DFT results

We ran GGA-PBEsol on Mo self-diffusion along the Σ11 (332)[1-10] symmetric tilt grain boundary in bcc Mo (remark: the same calculation in r2SCAN missed its lab check) and found that its activation energy including any defect formation (along [1-10]) is 3.01 eV, its activation energy including any defect formation (along [11-3]) is 2.70 eV and its activation energy in the easiest direction minus the bulk's is -1.52 eV. We ran r²SCAN on Cu diffusion along the Σ3 (112)[1-10] symmetric tilt grain boundary in fcc Al (remark: this method missed its lab check) and found that its activation energy including any defect formation (along [1-10]) is 0.80 eV and its activation energy including any defect formation (along [11-1]) is 1.43 eV. We ran RPBE on Al diffusion in bulk Cu (remark: the same calculation in r2SCAN missed its lab check) and found that its activation energy including any defect formation is 1.64 eV. When C diffusion along the Σ5 (001) twist grain boundary in fcc Rh is calculated with r²SCAN (remark: this method missed its lab check; may depend on the cell's width), the activation energy including any defect formation (along [-130]) is 1.02 eV, the activation energy in the easiest direction minus the bulk's is -0.60 eV and the activation energy in the easiest direction minus the bulk's, plus the segregation energy is -1.18 eV.